Calculated properties

P4/nmm SmSF(001) on F-43m InP(100) | r2SCAN+rVV10 | work of separation: 0.302 J/m2 | d_min (film–substrate): 2.93 Å | interfacial dipole energy: 0.256 eV
tetragonal HfO2 (100)/Si2N2O (110), coincidence cell 2 | r2SCAN+rVV10 | work of separation: 2.63 J/m2 | d_min (film–substrate): 1.61 Å | interfacial dipole energy: -1.50 eV